Computed values

## RaAs2O6 (P-31m, No. 162)
SOGGA results
harmonic mean of the directional hole effective masses: 2.090 m0

## RbGeBiI6 (P312, No. 149)
MS0 results
harmonic mean of the directional hole effective masses: 7.794 m0

## Sn3Ge2SiN8 (R3m), +0.5% uniaxial strain along [1-100]
DFT-r2SCAN results
harmonic mean of the directional hole effective masses: 0.661 m0
elastic strain energy: 0.284 meV atom⁻¹
uniaxial stress (tension positive): 1.885 GPa

## C20H20S2 (P-1, No. 2), at 1 GPa
rVV10 results
remark: doubtful
harmonic mean of the directional hole effective masses: 2.321 m0

## C12H8AgN5O3 (C2, No. 5), at 2 GPa
HISS results
remark: doubtful
harmonic mean of the directional hole effective masses: 4.362 m0

## Sb4SeO7 (P-1)
r2SCAN+D3(BJ) results
remark: doubtful: the gap is so narrow that the bands may be inverted
harmonic mean of the directional hole effective masses: 0.908 m0

## HfS2Br2 (C2/m, No. 12)
rev-vdW-DF2 results
harmonic mean of the directional hole effective masses: 2.178 m0

## SbCr2AlO6 (R3)
TASK results
remark: doubtful
harmonic mean of the directional hole effective masses: 1.769 m0

## Si2HCl5 (P21/c, No. 14), +1.2% uniaxial strain along [001]
rVV10 results
harmonic mean of the directional hole effective masses: 2.621 m0
elastic strain energy: 0.126 meV atom⁻¹
uniaxial stress (tension positive): 0.130 GPa

## chalcopyrite CuAlSe2 (I-42d)
MS-B86bl results
harmonic mean of the directional hole effective masses: 0.448 m0

## Cd4OS3 (Pmn21, No. 31), +3% uniaxial strain along [100], other dimensions held
DFT-PBEsol results
harmonic mean of the directional hole effective masses: 0.289 m0
uniaxial stress (tension positive): 2.694 GPa

## MgHg2ZnSe4 (R3m, No. 160)
DFT-r2SCAN results
harmonic mean of the directional hole effective masses: 0.141 m0

## C14H16N2S6 (P-1, No. 2), at 4 GPa
rVV10 results
remark: doubtful: the cell isn't fully relaxed
harmonic mean of the directional hole effective masses: 1.322 m0

## AgAl2S3I (Cm, No. 8)
DFT (LDA) results
remark: doubtful
harmonic mean of the directional hole effective masses: 1.032 m0

## Mg3CdPbSeTe4 (Cm, No. 8)
DFT-r2SCAN results
harmonic mean of the directional hole effective masses: 1.567 m0
G_Hill: 4.34 GPa
aggregate Young's modulus Y (VRH): 12.52 GPa
Poisson's ratio (Hill): 0.443
vL (polycrystal): 3.008 km/s

## chalcopyrite copper aluminium ditelluride
DFT-PBEsol results
harmonic mean of the directional hole effective masses: 0.245 m0

## Sr2MgSe3 (P-3m1, No. 164)
DFT-PBEsol results
harmonic mean of the directional hole effective masses: 0.371 m0
G_Hill: 28.44 GPa
aggregate Young's modulus Y (VRH): 71.87 GPa
C11: 82.82 GPa
C12: 33.50 GPa

## SrPb4Se4S (Immm, No. 71), -3% biaxial strain in the (100) plane
mBJ results
harmonic mean of the directional hole effective masses: 0.237 m0

## CsHI2 (I4/mcm)
OFR2 results
harmonic mean of the directional hole effective masses: 0.895 m0

## Y3ScO6 (R3, No. 146), +1.6% uniaxial strain along [0001]
AK13 results
remark: doubtful
harmonic mean of the directional hole effective masses: 2.732 m0

## LaLuH2O2S2 (Pm, No. 6)
BLYP results
remark: doubtful
harmonic mean of the directional hole effective masses: 0.571 m0

## SnPb4Se4Te (R3m, No. 160)
r2SCAN+rVV10 results
remark: doubtful
harmonic mean of the directional hole effective masses: 0.108 m0

## chalcopyrite-type zinc germanium diphosphide, -1.5% biaxial strain in the (110) plane
WC results
harmonic mean of the directional hole effective masses: 0.197 m0
experiment: unstrained ZnGeP2 (I-42d): hole mass 0.5 m_e (260 to 430 K, transport)

## BaPdS2 (Cmcm, No. 63), -3% biaxial strain in the (001) plane, other dimensions held
optB88-vdW results
remark: doubtful: the gap is so narrow that the bands may be inverted
harmonic mean of the directional hole effective masses: 1.084 m0

## NdOI (P4/nmm, No. 129)
r2SCAN+D3(BJ) results
harmonic mean of the directional hole effective masses: 0.867 m0
largest single-site spin moment (m_max): 2.679 μB

## WRe2S2Se4 (Cm, No. 8)
r2SCAN+D3(BJ) results
remark: doubtful: the gap is so narrow that the bands may be inverted
harmonic mean of the directional hole effective masses: 1.477 m0

## Ni2FeTaO6 (R3, No. 146)
DFT-HSE06 results
remark: doubtful
harmonic mean of the directional hole effective masses: 2.382 m0

## C20H14N2 (P-1, No. 2)
r2SCAN+D3(BJ)-ATM results
remark: doubtful
harmonic mean of the directional hole effective masses: 3.149 m0

## MgPb3Se2Te2 (Cmm2, No. 35)
DFT-r2SCAN results
remark: doubtful
harmonic mean of the directional hole effective masses: 0.153 m0

## C6H8Br4Hg2N2 (P-1, No. 2)
HSE06+D3(BJ) results
remark: doubtful
harmonic mean of the directional hole effective masses: 1.194 m0

## macedonite (lead(II) titanate), +1.5% shear strain between [110] and [001]
TASK results
harmonic mean of the directional hole effective masses: 0.627 m0

## In2B2Al3P7 (R3m, No. 160)
DFT-r2SCAN results
harmonic mean of the directional hole effective masses: 0.317 m0